## N-Nb2O5 in C2/m
r2SCAN meta-GGA results
high-frequency dielectric constant ε∞ (r2SCAN): 4.88

## cubic La3In5O12 (lanthanum indium oxide) in Ia-3d, cubic
r2SCAN meta-GGA results
high-frequency dielectric constant ε∞ (r2SCAN): 4.21

## orthorhombic Al3AsP2 in Cmc21, orthorhombic
r2SCAN meta-GGA results
high-frequency dielectric constant ε∞ (r2SCAN): 7.67

## orthorhombic Zn2TiSnN4 (zinc titanium tin nitride) in Pmn21, orthorhombic
r2SCAN meta-GGA results
high-frequency dielectric constant ε∞ (r2SCAN): 6.56

## Nb2Mo3O14 in Imm2
r2SCAN meta-GGA results
high-frequency dielectric constant ε∞ (r2SCAN): 5.20

## cubic Sc3Al5O12 (scandium aluminum oxide) in Ia-3d, cubic
r2SCAN meta-GGA results
high-frequency dielectric constant ε∞ (r2SCAN): 3.70

## cubic Rb2LiInF6 (rubidium lithium indium fluoride) in Fm-3m, cubic
r2SCAN meta-GGA results
high-frequency dielectric constant ε∞ (r2SCAN): 2.20

## tetragonal AgHgZnGaSe4 in I-4, tetragonal
r2SCAN meta-GGA results
high-frequency dielectric constant ε∞ (r2SCAN): 8.40

## ZnBe3Te4 in Pmn21
r2SCAN meta-GGA results
high-frequency dielectric constant ε∞ (r2SCAN): 7.09

## tetragonal CdBeTe2 (cadmium beryllium telluride) in I-42d, tetragonal
r2SCAN meta-GGA results
high-frequency dielectric constant ε∞ (r2SCAN): 7.36

## farringtonite trimagnesium phosphate in P21/c, monoclinic
r2SCAN meta-GGA results
high-frequency dielectric constant ε∞ (r2SCAN): 2.39

## HgMoO4 in C2/c
r2SCAN meta-GGA results
high-frequency dielectric constant ε∞ (r2SCAN): 4.95